Calculated properties

According to r2SCAN meta-GGA, Sc₃Co₂Ru (#123) has a spectral position of the reflectivity minimum of 620 nm and a R at the reflectance dip of 44 %.